Calculated properties

hydrogen-terminated silicon (110) with one Si-H bond per top-layer atom, etch step (*Si)Si(OH)3 + H2O(g) + NH3(g) → *SiH + NH3(g) + Si(OH)4(g) (H2O breaking the last Si-Si back bond, with NH3 as the proton's relay; once the site has reacted with 2 H2O), periodic slab with a lateral area of 1.25 nm² by RPBE//r²SCAN+rVV10 (remark: r2SCAN+rVV10 missed its lab check on barriers; a higher saddle may lie on the way; the saddle covers only a later part of the step) → E_act (measured from the beginning of the reaction pathway) 0.94 eV, saddle-point energy relative to the separated-reactant asymptote -0.64 eV